Calculated properties

Crystal & Symmetry & Theory & Cell volume per atom [Å3/atom] \\
\hline
NaErP2S6 & P-1 & DFT-r2SCAN & 22.4 \\
Cs$_3$V$_7$O$_{16}$ & P$\bar{1}$, #2 & r²SCAN+U & 18.8 \\
Eu$_7$O$_5$(OH)$_4$ & R$\bar{3}$m, #166 & DFT-PBE & 14.4 \\
LiTiCo$_2$ & Fm$\bar{3}$m, #225 & DFT-r2SCAN & 11.7 \\